[r2SCAN+D4] HgO [P3221]: net spin moment = 0.0 μ_B/atom
[r2SCAN meta-GGA] CoNi7Si8 [P-1]: net spin moment = 0.0 μ_B/atom
[r2SCAN+U] Cs3Cu5O4 [P21]: net spin moment = 0.0 μ_B/atom
[r2SCAN meta-GGA] Bi4Ti3O12 [I-43d]: net spin moment = 0.0 μ_B/atom
[r2SCAN meta-GGA] Sc3NbN4 [P63/mmc]: net spin moment = 0.0 μ_B/atom
[r2SCAN meta-GGA] SrSb4Te6I2 [C2221]: net spin moment = 0.0 μ_B/atom
[r2SCAN meta-GGA] ScTi3N3 [Pm-3m]: net spin moment = 0.2 μ_B/atom
[r2SCAN meta-GGA] Mg8Ti3TaCO7N4 [P3m1]: net spin moment = 0.0 μ_B/atom
[r2SCAN+U+rVV10] AlMoF6 [R32]: net spin moment = 0.0 μ_B/atom
[r2SCAN+rVV10] CsGaSb4 [Pnma]: net spin moment = 0.0 μ_B/atom
[r2SCAN meta-GGA] Sr5CaO6 [C2/m]: net spin moment = 0.0 μ_B/atom
[DFT (PBEsol)] LiVO3 [R3c]: net spin moment = 0.0 μ_B/atom